Calculated properties

## aqueous cleavage of the Sn-O bond of Sn(OH)3-OZn(OH)(H2O)2 (a cluster model of an oxide of In, Ga, Zn or Sn, such as IGZO or ITO) by HF with H3O⁺, with 3 extra waters treated explicitly, 1 mol L⁻¹ preassembled etchant, metal first coordinates the incoming group
LC-ωPBE-D3(BJ)/SMD//B3LYP-D4 results
remark: this method missed its lab check; the metal has fewer neighbors than in many solids, so may react far more easily than its film; the metal may hold too few waters; ωB97M-V's barriers on metals are below measured ones; forms with a further bridge, which can be much lower, were left out
ΔG‡ at 25 °C (maximum rise in G from the reactants or any prior minimum): 36.8 kJ/mol
log10 of the pseudo-first-order Eyring rate constant per bond in s⁻¹ at 25 °C and 1 mol/L preassociated etchant: 6.3

## dangling-bond center on nitrogen bonded to two silicon atoms in the interfacial region of SiO2 on Si3N4, d_int = 6.6 Å (in a-Si3N4, from interface #2)
HSE06 results
remark: one site in one model; this method missed its lab check
Et − Ev (+1/0), a-Si3N4: 1.11 eV
Et − Ev (0/-1), a-Si3N4: 1.46 eV

## Ni2Al3 in P-3m1, trigonal, point defect Co_{Ni}
LAK + defect scattering theory results
remark: not checked against measurements
average residual resistivity per at.% over crystal directions, dilute limit: 1.79 μΩ cm per at.%

## amorphous InZnO_x (In/Zn = 1/5), O atom (neighbours Zn at 1.93 Å (which has 4 O), Zn at 1.96 Å (4 O), In at 2.12 Å (5 O); 2.46 Å from the defect) at interstitial H (charge -1; as H on metal; nearest metals Zn at 1.6 Å, Zn at 1.7 Å, Zn at 2.7 Å, Zn at 2.8 Å and In at 2.8 Å)
HSE06 ΔSCF on r2SCAN geometries results
remark: not checked against measurements; a learned potential made the glass; usually not the lowest form at this charge; without the cell's charged background, about 0.2 eV higher per unit of positive charge
O 1s XPS binding energy shift vs. the mean over O atoms in the defect-free film: -0.41 eV

## aqueous-phase reaction between S(O)2(OH)(OOH) and Ge(OH)2(SiH3)2 forming H2SO4 and Ge(OH)2(SiH3)(OSiH3), un-ionized molecules at 1 M in pure water, without explicit solvation
ωB97M-V/C-PCM//B3LYP-D4 results
remark: checked against only a few measurements
Gibbs free energy of reaction at 25 °C: -478.3 kJ/mol

## hydroxylated monoclinic ZrO2(-111) with 4.5 bridging OH nm⁻², reaction [C4H9O]* + Ru(tmm)(CO)3 → [C4H9O]Ru(tmm)(CO)2* + CO (Ru(tmm)(CO)3 = tricarbonyl(trimethylenemethane)ruthenium) at a full inhibitor layer of butanal (bound by butanal + H* → C4H9O*; 3.0 per nm²), less one molecule per cell,, 1.33 nm² periodic slab model
ωB97M-V//r2SCAN+rVV10 results
remark: not checked against measurements
ΔE_rxn (separated reactants → adsorbed products): 0.30 eV

## Sn–O2CH bond cleavage in gas-phase Sn(O2CH)
r2SCAN-D4//ωB97X-D3(BJ) results
remark: not checked against measurements; an atom's spin-orbit lowering may be too small
BDE(0 K): 3.94 eV

## gas-phase reaction Mo(NtBu)2(NMe2)2 → Mo(NtBu)2H(NMe2) + MeN=CH2
transition-state theory on PBE0-D3(BJ) results
remark: not checked against measurements
log10 k∞ (s⁻¹) at 200 °C: -8.8
log10 k∞ (s⁻¹) at 300 °C: -5.0
log10 k∞ (s⁻¹) at 400 °C: -2.3

## CCHCHC adspecies on the Si termination of C54 TiSi2(111)
rev-vdW-DF2 results
remark: this method missed its lab check; the surface itself rearranges
formation energy with CH4(g) and H2(g) as reference states: 5.17 eV

## (Al + Cl)-doped rutile TiO2 (8-f.u. cell, 2 Ti replaced with Al, 2 O replaced with Cl), lowest-energy config. found, stress = 0, SG Cm, ideal rutile axes, a ≤ b
LDA results
remark: the same calculation in r2SCAN+rVV10 missed its lab check; the cell is polar, so this may be a frozen ferroelectric's response; undoped rutile TiO2 comes out much too soft
wavenumber of the soft transverse optical phonon polarised along a: 98 cm^-1
frequency of the b-polarised soft phonon: 98 cm^-1
soft-mode frequency along the c axis: 167 cm^-1
relative contribution of the soft mode to the lattice dielectric constant along a: 0.13
soft-mode fraction of the ionic dielectric constant along b: 0.13
relative contribution of the soft mode to the lattice dielectric constant along c: 0.20

## dissociation of [WO2(HPO4)(OH)(H2O)2]⁻ into [WO2(HPO4)(OH)2(H2O)]²⁻ and H⁺ in water, ligand, in any protonation state: phosphate
DLPNO-CCSD(T)/CBS//B3LYP-D4 plus ωB97M-V/SMD solvation with no outer waters and a literature proton hydration energy results
remark: the same calculation in ωB97M-V/SMD missed its lab check; the method's mean absolute error on like measurements is 4.4 log units
acid dissociation constant (pKa) at 25 °C: 6.3

## β-Si3N4(0001), surface coverage 6.0 NH2 nm⁻² and 6.0 NH nm⁻², reaction Hf-N-H* + Ti(NMe2)4 → Hf-N-Ti(NMe2)3* + HNMe2 (next cycle's ligand exchange; following N-H* + HfCl4 → N-HfCl3* + HCl and then N-HfCl3* + NH3 → N-HfCl2(NH2)* + HCl and then N-HfCl2(NH2)* + NH3 → N-HfCl(NH2)2* + HCl and then N-HfCl(NH2)2* + NH3 → N-Hf(NH2)3* + HCl; the grafted Hf is bonded to one N and two NH2 of the surface), 1.50 nm² simulation cell
rev-vdW-DF2//r2SCAN+rVV10 results
remark: not checked against measurements
adsorption energy before reaction (negative if bound): -0.57 eV
E(separated products) − E(separated reactants): -0.31 eV
reaction energy ΔE, separated reactants → separated products, at the most favorable site found: -0.53 eV
energy of the adsorbed products relative to the separated reactants, before desorption: -0.69 eV
energy cost of desorbing the gaseous product from the surface: 0.38 eV